According to r2SCAN, a (010)-oriented surface of orthorhombic Co3YP2 in No. 59 (Co-terminated, with P beneath) has a work function of 3.79 eV.

At the r2SCAN level, a (101)-oriented surface of tetragonal In2Cu4TiSc in No. 123 (ScTi-terminated, with Cu beneath) shows a work function of 2.96 eV.

At the r2SCAN level, a (100)-oriented surface of tetragonal Ga4Ti2Sc in No. 139 (terminated by 2 Ga, with ScTi2 beneath) shows a work function of 4.60 eV.

According to r2SCAN, the (311) surface of Sc2TiRh5B2 in P4/mbm (ending in 2 Rh over ScRhB) has a work function of 4.27 eV.

At the r2SCAN level, a (310)-oriented surface of cubic Ta4Sr3O12 in No. 204 (SrTa2O2-terminated, with 2 O beneath) shows a work function of 2.56 eV.

According to r2SCAN, a (0001)-oriented surface of rhombohedral Ir3MnCa2 in No. 166 (terminated by half a plane of Mn, with Ca beneath) has a work function of 2.70 eV.

At the r2SCAN level, the (103) surface of LaTi2Ir2 in I4/mmm (ending in Ti over Ir) shows a work function of 3.33 eV.

At the r2SCAN level, the (100) surface of Ba2PdPtIn4 in Amm2 (ending in half a plane of In over BaPd) shows a work function of 3.35 eV.